| Formula | Space group | Method | Result |
|---|---|---|---|
| Y2Rh4In3 | Cmce | r²SCAN | plasma frequency 2.56 eV; RMS Fermi velocity 3.23 ×10⁵ m/s; figure of merit ρ0λ 26.5 ×10⁻¹⁶ Ω m²; lowest free-carrier plasma energy 2.23 eV; maximum Drude plasma frequency 2.88 eV; ρλ along the most favorable axis 22.3 ×10⁻¹⁶ Ω m² |
| Ti2MnPtSb2 | R3m | r²SCAN | calculated Eg (insulating spin channel) 0.78 eV |
| TaV2O6 | Amm2 | r²SCAN+U shifted to the HSE06 gap | calculated excess of the optical onset over the energy gap 0.19 eV; absorption threshold for vertical transitions at α = 10 μm⁻¹ 1.70 eV; absorption coefficient at 589 nm from direct transitions 37 per μm; ideal solar cell efficiency for a 0.5 μm thick absorber with direct absorption only 26.6 % |
| Ce1 F1 O4 V1 | C2/m | r²SCAN | closest V–O contact distance 1.68 angstrom; closest Ce–O contact distance 2.24 angstrom; closest Ce–F contact distance 2.26 angstrom |
| lanthanum copper palladium oxide (La2CuPdO6) | R-3 | r²SCAN | closest Cu–O contact distance 2.00 angstrom; closest Pd–O contact distance 2.02 angstrom; closest La–O contact distance 2.40 angstrom |
| Ag1 Pu1 Rb1 S2 Se1 | P2_1/m | r²SCAN+rVV10 | mean net atomic charge of Rb from Bader analysis 0.82 e; mean net atomic charge of Ag from Bader analysis 0.24 e; mean net atomic charge of Pu from Bader analysis 1.91 e; mean net atomic charge of Se from Bader analysis -0.78 e; mean net atomic charge of S from Bader analysis -1.09 e |
| neptunium molybdenum oxide (NpMoO4) | Cmmm | r²SCAN+U | μ0M 0.73 T |
| Tl2YP2S7 | C2/c | r²SCAN+rVV10 | mh* (∥ b) 0.94 m₀; effective hole mass along a direction 18° from the a axis 2.7 m₀; hole mass 18° off the ab-plane normal 3.7 m₀ |